Computed values

According to r2SCAN+rVV10, Imma BaPbO3(001) on P-4m2 InGaAs2(100) [zincblende (110)] has a work of interfacial separation of 1.92 J m⁻², a minimum atom–atom distance between film and substrate of 1.82 Å and an interfacial dipole energy of 0.67 eV.

According to r2SCAN+rVV10, NbSb2(20-1)/SrAg5(10-10) has a work of interfacial separation of 1.74 J m⁻², a minimum atom–atom distance between film and substrate of 2.88 Å and a V_CPD of 1.78 eV.

According to r2SCAN+rVV10, Au(111) on NiSi2(111) (fluorite type) has a work of separation (WoS) of 2.27 J m⁻², an effective work of adhesion min(W_sep, 2γ_metal) of 2.27 J m⁻², a Young's contact angle of 31 degrees and an interfacial distance of 2.06 Å.

According to r2SCAN+rVV10, cubic GaN(110)/HfS3(001) has a work of interfacial separation of 0.37 J m⁻², a minimum atom–atom distance between film and substrate of 2.92 Å and an interfacial dipole energy of 0.62 eV.